Simulation summary

According to r2SCAN+rVV10//rev-vdW-DF2, SiH₄* + F* → SiH₃* + HF* on Si-terminated Mo₃Si(110) with a F precoverage of 17.7 per nm² (supercell area of 1.35 nm²) (remark: the same calculation in rev-vdW-DF2 missed its lab check on clean surfaces' barriers; the surface itself rearranges; the layer rearranges into a higher form than its reference, and a lower one may exist; only an estimate, as no saddle converged) has an E_a of the reverse step, with the products adsorbed apart as the reference of 1.09 eV. According to optB88-vdW//rev-vdW-DF2, the SiHI₂–H bond-breaking step SiH₂I₂* → SiHI₂* + H* on Si-terminated t-MoSi₂(112) with 4.0 N(CH₃)₂ nm⁻² preadsorbed (supercell area of 1.24 nm²) (remark: the same calculation in rev-vdW-DF2 missed its lab check on clean surfaces' barriers; the surface itself rearranges) has an E_a of the reverse step, with the products adsorbed apart as the reference of 1.02 eV.